Computed values

Crystal, Space group, Functional, Result
IrCoNb₂Ge₂, #6, r2SCAN meta-GGA, formation energy -0.59 eV per atom
NaTbIn2Cl6, P21/c, r²SCAN+rVV10, mean Bader basin volume (Na) 8.9 Å³; mean Bader basin volume (Tb) 15.3 Å³; mean Bader basin volume (In) 30.3 Å³; mean Bader basin volume (Cl) 32.4 Å³
YZn9In2, R-3m, r2SCAN meta-GGA, states at the Fermi level per eV per atom of its element (Y 4d) 0.82; states at the Fermi level per eV per atom of its element (Zn 3d) 0.008; states at the Fermi level per eV per atom of its element (In 5s) 0.14; states at the Fermi level per eV per atom of its element (In 5p) 0.23
Hf₃Se₂, #139, r²SCAN+rVV10, unscreened plasma energy of free electrons 3.62 eV; least unscreened plasma energy over polarisations 1.40 eV; lowest plasmon 20.01 eV; sunlight absorbed by an opaque piece 59 %; daylight through a 10 nm film 45 %; width of hyperbolic range 0.09 eV